Task: estimate the r²SCAN result for vacancy-mediated Ge diffusion on the Ta sublattice in bcc tantalum (path: the lowest for long-range travel) (remark: the same calculation in PBEsol missed its lab check).
Answer: minimum eigenvalue of ΔPij = Pij(saddle) − ⟨Pij(ground state)⟩, averaged over orientations, P being the elastic dipole tensor (positive for expansion) -3.4 eV, second-largest eigenvalue of the migration dipole tensor P_sad − ⟨Pgs⟩, ground state averaged over its orientations, positive sign for dilation 1.8 eV and largest principal value of the saddle-point elastic dipole tensor relative to the orientationally averaged ground-state dipole tensor (positive for lattice expansion) 2.9 eV

Task: estimate the optB86b-vdW on r2SCAN geometries result for an Au-for-P substitution in molybdenum phosphide (MoP) (P-6m2) (remark: not checked against measurements).
Answer: solution energy of Au relative to bulk Au and bulk P 3.42 eV

Task: estimate the r2SCAN on r2SCAN+rVV10 geometries result for a C atom (in C2H6Ga; bonded to 3 H and Ga; C-Ga 1.94 Å) of reacted GaMe3 (split into C2H6Ga (on O) and CH3 (on Ga)) on adsorbate-free β-Ga2O3(010) (coverage 0.73 × 10¹⁴ cm⁻²) (remark: the surface is metastable, as it has a lower form; other products may be lower).
Answer: Bader atomic charge q(C) in the electronic ground state -0.46 e, Bader charge on core-ionised C, counting the hole's positive charge -1.23 e and change in adsorbate Bader electron population from the ground state to the core-hole state (overestimates electron transfer) 0.15

Task: estimate the binary-encounter-Bethe (BEB) theory on G0W0 levels//ωB97X-D3(BJ) result for gaseous MoO2(OEt) (name: ethoxodioxomolybdenum) (remark: not checked against measurements).
Answer: total electron impact ionisation cross-section at 10 eV 0.0714 Å², total electron impact ionisation cross-section at 12 eV 0.337 Å², total electron impact ionisation cross-section at 15 eV 1.63 Å², total electron impact ionisation cross-section at 20 eV 4.75 Å², total electron impact ionisation cross-section at 30 eV 9.39 Å² and total electron impact ionisation cross-section at 50 eV 13.6 Å²

Q: What does r2SCAN+rVV10 give for an α-In2Se3-type Ga2Te3 bilayer with AcBbA BcCaB stacking and the fourfold-coordinated cations of both layers next to the interface (registry given bottom first, anions in caps) (remark: not checked against measurements; a layer's own planes slip at some shifts, so it may keep its form only by symmetry)?
A: The VBM energy at 0.30 of the Γ→M path referenced to the vacuum level above is -5.376 eV, the fraction of the VBM probability density in layer 1 from the bottom is 2 %, the fraction of the VBM probability density in layer 2 from the bottom is 98 %, the energy of the conduction band bottom at M with the top-side vacuum level set to zero is -5.056 eV, the fraction of the CBM probability density in layer 1 from the bottom is 84 % and the fraction of the CBM probability density in layer 2 from the bottom is 16 %.

Q: What does ωB97M-V/SMD//B3LYP-D4 give for the first transition state in the aqueous cleavage of the Sn-O bond of Sn(OH)3-OGa(OH)2(H2O) (a cluster model of an oxide of In, Ga, Zn or Sn, such as IGZO or ITO) by HF with H3O⁺ (3 further explicit waters, etchant at 1 mol/L, its parts already together, a path on which the metal first binds the new group; at this point: Sn-F forms)?
A: The Sn(central)–O(leaving) Wiberg index is 0.39.

Q: What does B2GP-PLYP-D3(BJ)//ωB97X-D3(BJ) give for the gas-phase dissociative ionization e⁻ + B(NH2)(NHtBu)2 → B(NH2)(NHtBu)⁺ + NHtBu + 2 e⁻ (remark: not checked against measurements)?
A: The reaction threshold energy from thermochemistry at 0 K is 10.12 eV.

Task: estimate the RPBE on rescaled r2SCAN geometries result for C at an interstitial site in diniobium nitride (Nb2N) (P-31m) (most stable site, C taken from diamond) (remark: not checked against measurements; the lowest interstitial has a host atom off its site, which may take a high barrier to reach; in the undisturbed crystal it would dissolve less, bind to vacancies more strongly and perhaps move faster).
Answer: E_sol (no ZPE) -0.44 eV

Task: estimate the harmonic transition-state theory on RPBE//rev-vdW-DF2 result for the reaction Al(C2H5)2(acac)* → Al(C2H5)(acac)* + C2H5* on Al-terminated NiAl(100) (acac: acetylacetonate).
Answer: log10 of the forward rate constant in s⁻¹ at 200 °C 7.1, log10 of the forward rate constant in s⁻¹ at 300 °C 8.0, log10 of the forward rate constant in s⁻¹ at 400 °C 8.5, log10 kb (s⁻¹ per site, unit coverages) at 300 °C 0.9 and log10 of the reaction probability per incident gas molecule at 300 °C -2.8

Q: What does r2SCAN+rVV10 give for restructured pre-fluorinated wurtzite ZnO(10-10) carrying F, following adsorption of 4.5 HF nm⁻² (surface unit cell of 1.34 nm²) (remark: a rebuilt layer, which a real surface needn't reach; from a provisional projection)?
A: The mean ICOHP per F–Zn bond for added F coordinated to 3 Zn and lying more than 0.6 Å below at least one of them is -0.94 eV and the mean fluorine–zinc bond order from ICOBI for added fluorine that is 3-fold coordinated by zinc and sits over 0.6 Å below at least one of those atoms is 0.11.

Task: estimate the HISS + one-dimensional multiphonon theory with HSE06 coupling result for an In vacancy complexed with an Al-for-Zn substitution in IGZO (InGaZnO4) (P2/m) (cations ordered, In site, first shell of 6 O with mean distance 2.19 Å, m_tot = 2 μB at q = 0 and 1 μB at q = -1) (remark: one charge is never the lowest (negative U); the same atoms are lower as another defect; the spin is unsure; from an extrapolated curve; such values missed their lab check badly, and real capture can be far faster).
Answer: σn (direct multiphonon, 300 K, q = 0) 1.8e-18 cm²

Q: What does rev-vdW-DF2//r2SCAN+rVV10 give for the reaction S(g) → S(surface) on S/ZrN(100) with 9.5 S atoms nm⁻² adsorbed on the originally clean surface (surface unit cell of 0.84 nm²) (remark: not checked against measurements; a rebuilt layer, which a real surface needn't reach; the slab may be too thin)?
A: The mean differential reaction energy over the range from zero to this coverage is -4.52 eV.

Q: What does GGA-PBEsol give for Mo substituting for Si at the coincidence interface of tetragonal MoSi2(110) with O-terminated α-quartz SiO2(0001) (one antisite atom per 1.59 nm², matched at 9:7 surface cells, rotated by 19°, SiO2 strained by 4.4% and 4%) (remark: not checked against measurements; an idealized interface, with no sites tried inside the SiO2; the partner has distorted)?
A: The solute binding energy at the most stable site relative to a substitutional site in bulk MoSi2, negative if bound is -2.74 eV.

Task: estimate the DD-RSH-CAM result for a Rh-for-Hf substitution in ordered Hf0.5Zr0.5O2 (P21) (ordered alloy).
Answer: zero-phonon line for hole capture in charge state -2 4.10 eV, reorganization energy for hole capture by the q = -2 defect 1.48 eV, average phonon energy for hole capture in charge state -2 54 meV, lower-bound estimate of the Huang–Rhys parameter S for hole trapping in charge state -2 27.4, classical NMP hole-capture barrier (initial charge state -2) 1.16 eV and peak emission energy Eem for hole capture at charge -2 (if radiative) 2.62 eV

Q: What does PBEsol on HSE06 geometries give for P on C's site next to vanadium (V, which isn't a vacancy) on Si's site in 4H-SiC (P63mc) (4H polytype, charge +1, spin 1/2, on the quasi-cubic site of C and the quasi-cubic site of Si, about Cs symmetry, nucleus: Si with 4 C at 1.86 to 1.89 Å, 3.22 Å from the atom with the most spin, mean of 2 alike) (remark: the isotropic part lacks core polarization)?
A: The ²⁹Si isotropic hf coupling (Axx + Ayy + Azz)/3 is -10.8 MHz and the ²⁹Si anisotropic hyperfine parameter b (with A∥ = a + 2b) is -0.92 MHz.

Task: estimate the HISS result for C on Si's site next to a vacancy of N in β-Si3N4 (P63/m) (on the N site with 3 Si neighbours at a mean 1.74 Å, net spin 1 μB at charge 0 and 0 μB at charge -1, in a metastable form at charge 0) (remark: such values missed their lab check).
Answer: free-to-bound emission linewidth at 0 K (electron capture in charge state 0) 0.63 eV and free-to-bound emission linewidth at 0 K (hole capture in charge state -1) 0.78 eV

Task: estimate the r²SCAN result for lithium niobate (LiNbO3) (R3c) (structure type LiNbO3, equal biaxial tensile strain parallel to (11-20), stress-free along the normal) (remark: not checked against measurements; approximate; only a few wavevectors were tested).
Answer: true stress at the onset of the first instability (elastic) 10.9 GPa and equibiaxial engineering strain at the onset of instability 6.1 %

Task: estimate the HISS result for an O vacancy near the interface of Al-doped HfO2/SiO2 on Si(001) (0.8 Å into the amorphous SiO2 from interface 2, the first interface of SiO2 with HfO2, total charge 0, reaction: Si-Si + H2 → Si-H + H-Si) (remark: one path at one site in one model; an end point may not be fully relaxed; may include a change elsewhere in the stack; the path dips below its end; not checked against measurements).
Answer: FS energy referenced to the separated reactants, neutral site and gas-phase H2 -0.15 eV

Task: estimate the r2SCAN+rVV10 on rev-vdW-DF2 geometries result for an ordered monolayer of the carboxylic acid C12H24O3 (R-COOH → RCOO* + ½ H2, R = 11-hydroxyundecyl) on clean Ag(111) single-crystal surface (grafting density 4.63 molecules/nm², 1 per simulation cell) (remark: not checked against measurements).
Answer: SAM formation energy per molecule vs the unfunctionalized surface and gas-phase precursor (negative if exothermic) -1.41 eV and work function of the surface without the monolayer 4.53 eV

Q: What does PBEsol on HSE06 geometries give for Ga on Al's site next to La on Al's site in α-Al2O3 (R-3c) (charge +2, spin 1, about C1 symmetry, nucleus: Ga with 5 O at 1.82 to 2.13 Å, part of the defect, 2.37 Å from the atom with the most spin)?
A: The ⁶⁹Ga quadrupole coupling constant is 28.1 MHz and the net spin within the atom's Voronoi cell is -0.001 electrons.

Q: What does DD-PBE0 on HSE06 geometries give for a Fe-for-La substitution in hexagonal lanthanum oxide (P-3m1) (charge +2, spin 7/2, about Cs symmetry, nucleus: La with 8 O at 2.35 to 2.85 Å, 4.2 Å from the atom with the most spin) (remark: hardly checked against measurements for such a metal; the isotropic part lacks core polarization)?
A: The ¹³⁹La Fermi contact hyperfine coupling is -3.35 MHz and the ¹³⁹La dipolar hyperfine term A_dip (A∥ = A_iso + 2A_dip) is -0.11 MHz.

Q: What does G0W0@ωB97X-D3(BJ)//ωB97X-D3(BJ) give for gaseous Ti(SH)3 (name: tris(sulfanyl)titanium) (remark: not checked against measurements)?
A: The electron binding energy of occupied level 7, numbered downward from the highest with degenerate levels taken together is 14.3 eV and the electron binding energy of occupied level 8, numbered downward from the highest with degenerate levels taken together is 22.1 eV.

Task: estimate the GGA-PBEsol result for the band of the C-C stretch of CH bonded to two C (mixed with the bend of CH bonded to two C; the highest in wavenumber of 4 such; 2 modes per cell) at the reacting site after the step Si-H* + SiPh(OMe)3 → Si-SiPh(OMe)2* + MeOH on Si(100)-(2×1), with one H on each dimer atom (1.2 nm² cell) (remark: the product may have lower forms).
Answer: harmonic freq. (intensity-weighted avg.) 1592 cm^-1

Task: estimate the r2SCAN + T-matrix and Boltzmann transport result for I on Ge's site in diamond-cubic Ge (Fd-3m) (charge +1, no free-carrier scattering, 1e20 defects/cm³, 300 K, relaxation-time approximation) (remark: this method missed its lab check on dopants that give free carriers; rough, as its electronic state depends on the k-points; sensitive to a small gap between the defect's levels).
Answer: phonon frequency f_50 at 50% of the accumulated κph 0.91 THz and phonon MFP at 50% thermal conductivity accumulation 700 nm